HSE06 hybrid DFT run on Ba3SrHf2S8 (space group C2) finished: transverse elastic wave velocity in the polycrystal = 1.692 km s⁻¹, Debye characteristic temperature from elastic data = 180.5 K
Stillinger-Weber (force field) run on ZnCd3SSeTe2 (space group Cm) finished: transverse elastic wave velocity in the polycrystal = 2.174 km s⁻¹, Debye characteristic temperature from elastic data = 236.2 K
DFT (PBEsol) run on K2RuO2F (space group P-3m1) finished: transverse elastic wave velocity in the polycrystal = 3.143 km s⁻¹, Debye characteristic temperature from elastic data = 435.5 K
PET-OMAD-S (machine-learned potential) run on MoRu2IrAl2 (space group I4mm) finished: transverse elastic wave velocity in the polycrystal = 3.252 km s⁻¹, Debye characteristic temperature from elastic data = 452.8 K
DFT (PBEsol) run on Mn2SnNi9 (space group P-3m1) finished: transverse elastic wave velocity in the polycrystal = 3.166 km s⁻¹, Debye characteristic temperature from elastic data = 468.4 K
DFT-LDA run on Cu2ZnSiS2Se2 (space group Fmm2) finished: transverse elastic wave velocity in the polycrystal = 2.712 km s⁻¹, Debye characteristic temperature from elastic data = 340.9 K
PET-OMat-S (machine-learned potential) run on HfScAu8Zn2 (space group P-1) finished: transverse elastic wave velocity in the polycrystal = 1.456 km s⁻¹, Debye characteristic temperature from elastic data = 187.1 K
SevenNet-l3i5 (machine-learned potential) run on HfTi3Ru2Pt2Sb4 (space group C2) finished: transverse elastic wave velocity in the polycrystal = 2.070 km s⁻¹, Debye characteristic temperature from elastic data = 255.1 K